Simulation summary

Q: What does ωB97X-D3(BJ) give for gaseous SiMe3(OCH2CF3)⁺ (doublet, cation of: trimethyl(2,2,2-trifluoroethoxy)silane)?
A: The largest C-Si-O angle is 118 degrees.

Q: What does ωB97X-D3(BJ) give for gaseous SiMe3(OEt)⁺ (doublet, cation of: ethoxytrimethylsilane)?
A: The largest C-Si-O angle is 118 degrees.